| compound | symmetry | case | theory | remark | result |
|---|---|---|---|---|---|
| GeS2 | I-42d | - | LDA | doubtful: it relaxed to a cell whose proportions differ from the given one's by over 8% | conduction-band effective mass 0.65 mₑ |
| PtSnHfSe6 | R3 | at 2 GPa | r2SCAN+D3(BJ) | - | cell volume per atom 23.4 Å3/atom |
| WCuPb2O6 | Fm-3m | - | PBEsol+DMFT | - | theoretical Eg 2.75 eV |
| InB7P6As2 | P3m1 | +1.6% biaxial strain in the (0001) plane | rev-vdW-DF2 | - | electronic density of states near the Fermi level (within about 0.4 eV) 0.126 states/eV per atom; E_strain 7.204 meV atom⁻¹; average in-plane stress (σxx + σyy)/2 (tensile > 0) 5.232 GPa |
| La3CuSiS7 | P63 | - | HSE06 | - | theoretical direct band gap 2.847 eV |
| Pb2SSe | P4mm | - | r2SCAN+rVV10 | - | cell volume per atom 27.8 Å3/atom |
| GeSb2Te4 | R3m | -1.2% uniaxial strain along [11-20] | rev-vdW-DF2 | - | cell volume per atom 31.5 Å3/atom |
| orthorhombic CHN | Imm2 | - | EV93 | - | theoretical Eg 6.75 eV |
| Fe7Co2Al3 | Cm | - | r²SCAN | doubtful: it includes the strain energy of another functional's geometry | formation energy per atom -0.18 eV/atom |
| C7H8S | P21 | at 2 GPa | SCC-DFTB+LJ (tight binding) | - | theoretical Eg 4.32 eV |
| ordered Sn0.125Si0.875 | I-42m | on the lattice of GeSi7 | PBEsol | without LO-TO splitting | highest-frequency Γ mode without LO–TO splitting 535 cm⁻¹ |
| Ba2Y2O5 | C2/m | on the lattice of Ba2Sc2O5 | HSE06 | - | theoretical Eg 5.00 eV |
| Mg2CdZnTe4 | Cm | -0.5% uniaxial strain along [001] | HSE06 | - | theoretical direct band gap 2.300 eV; hole effective mass (harmonic mean over directions) 0.395 mₑ |
| Sc2H2FBr3 | P3m1 | - | HSE06+D3 | - | lattice constant a 3.496 Å; c lattice constant 13.09 Å; D_calc 4.204 g/cm^3; average distance from each atom to its closest neighbor 2.323 Å |
| Fe7Sn | I4/mmm | - | PBEsol+DMFT | - | largest persistent d-electron local moment in the paramagnet 2.335 μB; largest instantaneous d-shell magnetic moment 2.601 μB |
| Y2AsSb | P-3m1 | - | PET-MAD-S 1.6 (machine-learned potential) | - | arithmetic mean of the Voigt and Reuss shear moduli 45.91 GPa; aggregate Young's modulus Y (VRH) 111.8 GPa; maximum zone-centre vibrational frequency of the computational cell 218.4 cm⁻¹; energy difference ΔE with respect to the P63/mmc ordered configuration 33.85 meV atom⁻¹; Voigt-Reuss-Hill Poisson ratio ν_VRH 0.217; polycrystalline longitudinal sound velocity 4.756 km/s |